Calculated properties

Q: What does r²SCAN give for WCu4 (No. 12)?
A: The electronic DOS in a window of about ±0.4 eV centered on the Fermi energy is 0.434 states/eV per atom.

Task: estimate the r²SCAN+SOC result for the (100) surface plane of LuCuAs2 (No. 129) (5.7 Å thick film).
Answer: vacuum work function 4.6 eV

Q: What does BEEF-vdW give for Al(Cd) (site 1 of 5) in Cd5ZnSe6 (No. 1) (1/10 substitution) (remark: doubtful: it includes the strain energy of another functional's geometry)?
A: The ΔE_sub is 0.3 eV.

Q: What does r²SCAN give for Si(Sb) in SnSbTe3 (No. 11) (1/8 substitution) (remark: doubtful: it includes the strain energy of another functional's geometry)?
A: The ΔE_sub is 0.7 eV.

Task: estimate the PET-OMAD-S (machine-learned potential) result for Zr3PtN (Cmcm).
Answer: bulk modulus B 162 GPa

Q: What does r²SCAN give for Heusler Ni2MnSn (Fm-3m)?
A: The electronic DOS in a window of about ±0.2 eV centered on the Fermi energy is 0.502 states/eV per atom, the average Fermi velocity is 5.717 10⁵ m/s, the spin polarisation near the Fermi level is -23.16 % and the largest on-site spin moment is 3.834 μ_B.

Task: estimate the r²SCAN+rVV10 result for Te(Hf) in orthorhombic-II hafnia (1/8 substitution).
Answer: ΔE_sub 9.0 eV

Q: What does PBEsol+DMFT give for Ga(Cu) in FePt6Cu (No. 123) (1/4 substitution)?
A: The largest long-lived d-shell local moment in the paramagnetic state is 2.855 μ_B and the largest instantaneous d-shell magnetic moment is 3.010 μ_B.